Computed values

Formula & Symmetry & experiment & Method & Formation energy [eV per atom] \\
\hline
HP₂W & R3̄m & - & r2SCAN+rVV10 & -0.26 \\
Br₂CsGaO & Pbcm & - & r2SCAN & -1.73 \\
Ca₃NNa & P6₃/mmc & - & r2SCAN+rVV10 & -0.51 \\
NaSbF6 & R-3 & NaSbF6 (Fm-3m): formation enthalpy -2060 kJ/mol (298 K) & r2SCAN & -2.73 \\
AsIrSi & Pmn2₁ & - & r2SCAN & -0.51 \\
CdK₂SiTe₄ & C2 & - & r2SCAN+rVV10 & -0.70 \\
CaI₄Pb & Pmma & - & optB86b-vdW & -1.11 \\
I₂PSbZn₄ & R3m & - & r2SCAN+rVV10 & -0.13 \\
HgO₃Te & Pnma & HgO3Te (phase not stated): formation enthalpy -441.62 kJ/mol & r2SCAN & -0.81 \\
C₂N₄SrZn & Cmc2₁ & - & r2SCAN & -0.57 \\
CaHRhZn & P6̄m2 & - & PBEsol & -0.47 \\
Ca₂O₈Pt₃ & R3̄m & - & r2SCAN & -1.54 \\
VAl3Ge & R-3m & - & r2SCAN & -0.06 \\
AsHgO₃ & P3̄1m & - & HSE06 & -0.99 \\
H₃In₃P₄ & P6₃mc & - & HSE06 & -0.16 \\
NaLi2BN2 & I4/mmm & - & HSE06 & -0.76 \\